Calculated properties

Formula, Symmetry, Functional, Result
CsBaSrO6I, R3, PBEsol, mass per unit volume 5.217 g/cc; length of lattice vector c 17.18 Å; mean Sr–neighbor distance (6 nearest neighbors) 2.497 Å; mean Ba–neighbor distance (6 nearest neighbors) 2.775 Å
AgCd₂InS₂Se₂, Fmm2, r2SCAN, mass per unit volume 5.215 g/cc; mean distance to the closest neighbouring atom 2.540 Å; a-axis length 8.495 Å; length of lattice vector b 8.512 Å; length of lattice vector c 11.79 Å; Ag-site bond length averaged over the 4 nearest neighbours 2.614 Å
N₂ScY, P2/m, r2SCAN, mass per unit volume 5.132 g/cc; mean distance to the closest neighbouring atom 2.308 Å; a-axis length 5.782 Å; length of lattice vector b 3.332 Å; length of lattice vector c 8.156 Å; β angle of the conventional unit cell 90.04 °
Be₅Cu, F4̄3m, r2SCAN, mass per unit volume 3.549 g/cc; mean distance to the closest neighbouring atom 2.198 Å; a-axis length 5.880 Å; Cu-site bond length averaged over the 16 nearest neighbours 2.465 Å
GeTaV, P6̄2m, r2SCAN, mass per unit volume 10.98 g/cc; mean distance to the closest neighbouring atom 2.557 Å; a-axis length 6.789 Å; length of lattice vector c 3.462 Å; closest interatomic contact involving vanadium 2.453 Å
TiPtS3Se, P3m1, r2SCAN+D3(BJ), mass per unit volume 5.948 g/cc; mean distance to the closest neighbouring atom 2.446 Å; a-axis length 3.409 Å; length of lattice vector c 11.60 Å; Pt-site bond length averaged over the 6 nearest neighbours 2.475 Å
Al₄InSb₅, I4̄, r2SCAN, mass per unit volume 4.530 g/cc; mean distance to the closest neighbouring atom 2.689 Å; a-axis length 9.876 Å; length of lattice vector c 6.250 Å; In-site bond length averaged over the 4 nearest neighbours 2.825 Å
Al₂BIr₂La, P4/mmm, r2SCAN, mass per unit volume 9.661 g/cc; mean distance to the closest neighbouring atom 2.396 Å; a-axis length 4.162 Å; length of lattice vector c 5.837 Å; Ir-site bond length averaged over the 2 nearest neighbours 2.081 Å